First-principles data

Ti$_{3}$AlC$_{4}$ (Pm$\bar{3}$m, #221), 300 K
functional: r2SCAN
cubic anharmonic force as a percentage of the harmonic force at classical thermal displacements: 11
4ph percentage of the scattering rate of heat-carrying modes: 5
percentage of lattice thermal conductivity from wave-like tunnelling: 1

ordered In$_{1.5}$Ga$_{0.5}$O$_{3}$ (Cmc2$_{1}$, #36), mobile electrons
functional: r²SCAN with spin–orbit coupling
S (600 K, doping 1e+18 cm⁻³): -376 μV/K
S (600 K, doping 1e+19 cm⁻³): -189 μV/K
S (600 K, doping 1e+20 cm⁻³): -59 μV/K

C12H12F4O8Zn (P-1)
functional: r²SCAN+rVV10 and r²SCAN
wavenumber of the most intense infrared band: 2994 cm^-1
intensity of the strongest infrared line: 5187 km/mol
total integrated IR intensity: 18793 km/mol
ω$_{LO}$,max: 3194 cm^-1

MnV2Se4S2 (R3m), at 300 K
functional: r²SCAN+rVV10
median phonon MFP for thermal transport: 66 nm
thermal-conductivity-weighted median phonon group velocity: 2.7 km s⁻¹
median phonon scattering time for heat-carrying modes: 19 ps

γ-Hf(H$_{2}$PO$_{4}$)(PO$_{4}$)·2H$_{2}$O
functional: r²SCAN+rVV10 and r²SCAN
average energy of the polar longitudinal-optic modes: 68 meV

NiCr$_{2}$TiO$_{6}$ (R3, #146)
functional: r²SCAN+U and HSE06
high-frequency dielectric constant: 5.31
lattice contribution to the static dielectric constant: 8.83
refractive index: 2.30
linear birefringence: 0.026
sub-bandgap reflectance: 0.156
electronic dipole polarizability: 13.9 Å³ per formula unit

Al4Sb3As (P-43m), electrons
functional: PBEsol on HSE06 bands with spin–orbit coupling
300 K drift mobility: 2500 cm² V⁻¹ s⁻¹
weighted carrier mobility at 300 K: 200 cm² V⁻¹ s⁻¹
diffusivity at 300 K: 65 cm²/s
momentum scattering time (300 K): 280 fs
acoustic phonon contribution to resistivity (to the nearest 5%): 0.00
conductivity effective mass m*$_{c}$ at T = 300 K: 0.20 m_e

BiAs$_{2}$S$_{4}$ (P1, #1)
functional: HSE06 with spin–orbit coupling
equilibrium electron-hole pair density of the undoped crystal at 900 K: 5.5e+16 per cm³